{"formula": "V2Ir3Al", "sg": "P4/mmm", "case": "(110) surface, 7.9 Å film", "xc": "HSE06", "remark": "doubtful: it includes the strain energy of another functional's geometry", "surface energy [J/m2]": 3.02}
{"formula": "Co3Ge2", "sg": "R-3m", "case": "(10-11) surface, 4.2 Å film", "xc": "LDA", "remark": "doubtful: it includes the strain energy of another functional's geometry", "surface energy [J/m2]": 1.85}
{"formula": "Co3PdNi2(11-20) surface", "sg": "P-6m2", "case": "3.8 Å thick film", "xc": "r2SCAN", "surface energy [J/m2]": 2.19}
{"formula": "CaZn4Al2(101) surface", "sg": "I4/mmm", "case": "12.3 Å thick film", "xc": "optB88-vdW", "remark": "doubtful: it includes the strain energy of another functional's geometry", "surface energy [J/m2]": 0.80}
{"formula": "CuHg2BS4(100) surface", "sg": "I-4", "case": "8.2 Å thick film", "xc": "PBEsol", "surface energy [J/m2]": 0.69}
{"formula": "V9Mo", "sg": "C2/m", "case": "(110) surface, 8.0 Å film", "xc": "r2SCAN", "surface energy [J/m2]": 2.88}
{"formula": "CaCu2Si(11-20) surface", "sg": "R-3m", "case": "4.1 Å thick film", "xc": "LDA", "remark": "doubtful: it includes the strain energy of another functional's geometry", "surface energy [J/m2]": 1.30}
{"formula": "TiSiC2", "sg": "R3m", "case": "(11-20) surface, 6.3 Å film", "xc": "PET-MAD-S 1.6+D3(BJ) (machine-learned potential)", "remark": "doubtful: the cells may differ in a second way, such as a distortion that only some of them made, so their differences needn't come from the stated change", "surface energy [J/m2]": 2.37}
{"formula": "MnAu8Cu2(001) surface", "sg": "C2/m", "case": "12.1 Å thick film", "xc": "AM05", "remark": "doubtful: it includes the strain energy of another functional's geometry", "surface energy [J/m2]": 1.61}
{"formula": "V2MoAu", "sg": "P4/mmm", "case": "(110) surface, 11.0 Å film", "xc": "HISS", "remark": "doubtful: it includes the strain energy of another functional's geometry", "surface energy [J/m2]": 2.20}
{"formula": "Ba5RhAu2", "sg": "Pbam", "case": "(100) surface, 9.0 Å film", "xc": "PBEsol", "surface energy [J/m2]": 0.31}
{"formula": "GdPdAl(10-10) surface", "sg": "P-62m", "case": "12.4 Å thick film", "xc": "HSE06", "remark": "doubtful: it includes the strain energy of another functional's geometry", "surface energy [J/m2]": 1.34}
{"formula": "BaCaZn(010) surface", "sg": "C2/m", "case": "6.7 Å thick film", "xc": "r²SCAN+SOC", "remark": "doubtful: it includes the strain energy of another functional's geometry", "surface energy [J/m2]": 0.45}
{"formula": "NiCu2Sn4(001) surface", "sg": "C2/m", "case": "15.4 Å thick film", "xc": "HSE06", "remark": "doubtful: it includes the strain energy of another functional's geometry", "surface energy [J/m2]": 0.71}
{"formula": "Pd5Au4Ag2", "sg": "P-1", "case": "(100) surface, 4.8 Å film", "xc": "r2SCAN", "surface energy [J/m2]": 1.59}
{"formula": "InGaAl2O6(001) surface", "sg": "C2/c", "case": "10.4 Å thick film", "xc": "HSE06", "surface energy [J/m2]": 1.06}